First-principles data

When Mg2ZnAl3Sb3Te3 (Cm, monoclinic) is calculated with PET-OMat-S+D3(BJ) (machine-learned potential), the polycrystalline transverse sound velocity is 2.199 km s⁻¹ and the θD from elastic constants is 235.0 K.
When W5MoAlNi (Pmm2, orthorhombic) is calculated with EAM (force field), the polycrystalline transverse sound velocity is 2.837 km s⁻¹ and the θD from elastic constants is 374.1 K.
We ran PET-OMAD-S (machine-learned potential) on MgCd2ZnTe2S2 (Cmm2, orthorhombic) and found that its polycrystalline transverse sound velocity is 1.869 km s⁻¹ and its θD from elastic constants is 208.0 K.
We ran MACE-MPA-0+D3(BJ) (machine-learned potential) on Mg2Cd2Te3S (Cm, monoclinic) and found that its polycrystalline transverse sound velocity is 1.675 km s⁻¹ and its θD from elastic constants is 178.2 K.
We ran PET-OMAD-S (machine-learned potential) on Nb2VRu6Zn3 (Immm, orthorhombic) and found that its polycrystalline transverse sound velocity is 2.967 km s⁻¹ and its θD from elastic constants is 412.1 K.
We ran MACE-MPA-0 (machine-learned potential) on YLu5Al2N2 (I4/mmm, tetragonal) and found that its polycrystalline transverse sound velocity is 2.979 km s⁻¹ and its θD from elastic constants is 358.2 K.
We ran GGA-PBEsol on MgZn2S2Te (Imm2) and found that its polycrystalline transverse sound velocity is 2.309 km s⁻¹ and its θD from elastic constants is 270.7 K.
When LiMn3Pt4Sn4 (P-43m, cubic) is calculated with SevenNet-l3i5 (machine-learned potential), the polycrystalline transverse sound velocity is 1.447 km s⁻¹ and the θD from elastic constants is 179.4 K.
We ran MACE-MPA-0 (machine-learned potential) on Mg4SnGeO8 (F-43m, cubic) and found that its polycrystalline transverse sound velocity is 4.222 km s⁻¹ and its θD from elastic constants is 627.8 K.
When Hf3Zr2TiAg6 (Cmm2, orthorhombic) is calculated with PET-OMat-S (machine-learned potential), the polycrystalline transverse sound velocity is 2.170 km s⁻¹ and the θD from elastic constants is 268.4 K.
We ran PET-OMat-S+D3(BJ) (machine-learned potential) on CuAgZnSiS4 (Pc, monoclinic) and found that its polycrystalline transverse sound velocity is 2.468 km s⁻¹ and its θD from elastic constants is 309.8 K.
We ran MACE-MPA-0 (machine-learned potential) on BaSrZrMnO6 (F-43m, cubic) (remark: not the ground state) and found that its polycrystalline transverse sound velocity is 3.742 km s⁻¹ and its θD from elastic constants is 521.9 K.